compound  space group  case  theory  remark  substitution energy E_sub [eV]
Ti5Nb  P6/mmm  Zr substituting for Ti (14-fold site), 1 in 30  r2SCAN meta-GGA  -  0.27
MoTaS4  P-6m2, #187  nitrogen-for-sulfur substitution (next to 3 Mo), sublattice concentration 1/16  PBE+D3(BJ)  -  2.10
MgZnW2O8  P2  V substituting for W (site 1 of 2), 1 in 8  r2SCAN meta-GGA  -  2.18
GaAlO3  R3c  Hg substituting for Ga, 1 in 8  GGA-PBEsol  -  6.34
stishovite (SiO2)  P42/mnm  Al substituting for Si, 1 in 8  PBEsol+D3  doubtful: it includes the strain energy of another functional's geometry  0.99
Ta2TiC3  I4/mmm  Mn substituting for Ti, 1 in 5  SevenNet-l3i5 (machine-learned potential)  -  3.14
SnZnAu2Te4  I-42m, #121  indium-for-tin substitution, sublattice concentration 1/4  optB88-vdW  doubtful: it includes the strain energy of another functional's geometry  -0.54
MnO  R-3m, #166  fluorine-for-oxygen substitution, sublattice concentration 1/14  GGA-PBE  -  0.76
Zn6Be2S6TeSe  Pm, #6  phosphorus-for-sulfur substitution (site 4 of 6), sublattice concentration 1/12  PET-OMat-S (machine-learned potential)  -  1.65
Ta2W2Se7Te  P3m1  S substituting for Se (site 5 of 7), 1 in 21  PET-OMAD-S (machine-learned potential)  doubtful: it includes the strain energy of another functional's geometry  -0.36
SnTiSe4  P2/m, #10  bismuth-for-tin substitution, sublattice concentration 1/4  rev-vdW-DF2  doubtful: it includes the strain energy of another functional's geometry  0.34
ZrTaNb2N4  P3m1  V substituting for Ta, 1 in 4  GGA-PBEsol  -  0.42
ZnGeCSe  R3m, #160  chlorine-for-selenium substitution, sublattice concentration 1/7  GGA-PBE  -  -0.32
ordered Si0.5Ge0.5  P-6m2, #187  manganese-for-silicon substitution, sublattice concentration 1/18  PET-OMat-S (machine-learned potential)  -  1.84
AgLiCl2  C2/m, #12  cadmium-for-lithium substitution, sublattice concentration 1/8  r2SCAN meta-GGA  doubtful: it includes the strain energy of another functional's geometry  3.52
theta-Ga2Cu  -  silicon-for-gallium substitution, sublattice concentration 1/16  GGA-PBEsol  -  0.41